DFT results

| Formula | Symmetry | System | Functional | Electron work function [eV] |
|---|---|---|---|---|
| AcPdP | P63/mmc | (10-12) surface | DFT (r2SCAN) | 2.88 |
| ZrGaTe(001) surface | P4/nmm | - | r2SCAN+rVV10 | 4.94 |
| ThSi2-type barium digermanide(110) surface | I4_1/amd | - | DFT (PBE) | 3.15 |
| Bi2Pt5MgCs(001) surface | P4/mmm | - | r2SCAN+rVV10 | 1.76 |
| MnWB(100) surface | Pnma | - | DFT (r2SCAN) | 4.90 |
| Sc3Zr | I4/mmm | (112) surface | DFT (PBE) | 3.77 |
| Ga2BaH2(01-11) surface | P-3m1 | - | r2SCAN+rVV10 | 3.46 |
| YbAu2 | Imma | (011) surface | r2SCAN+rVV10 | 3.56 |
| HfIrSi | Pnma | (012) surface | DFT (r2SCAN) | 4.06 |
| Ta5TiS(001) surface | P4/nmm | - | r2SCAN+rVV10 | 4.32 |
| Li2PtAl | F-43m | (110) surface | r2SCAN+rVV10 | 3.93 |
| GaIrBa2(001) surface | Pmmn | - | DFT (r2SCAN) | 1.85 |